Calculated properties

Q: What does DFT (r2SCAN) give for the YRhBi2(100) surface in #129 (slab thickness = 11.3 Å) (remark: doubtful)?
A: The D(E) averaged from about 0.2 eV below to about 0.2 eV above EF is 0.497 states/eV per atom.

Q: What does vdW-DF3-opt1 give for a (001) thin film of CaIn2Ir4Ge4 (~13 Å thick, indexed on the ordered crystal's axes, outermost Ge replaced by Pb)?
A: The D(E) averaged from about 0.2 eV below to about 0.2 eV above EF is 0.415 states/eV per atom.

Q: What does DFT-PBEsol give for the ScAg8(110) surface in #139 (slab thickness = 12.2 Å)?
A: The D(E) averaged from about 0.2 eV below to about 0.2 eV above EF is 0.492 states/eV per atom.

Task: estimate the GAM result for the (110) surface of TiW2CrN2 in P4mm (8.4 Å film).
Answer: D(E) averaged from about 0.2 eV below to about 0.2 eV above EF 0.462 states/eV per atom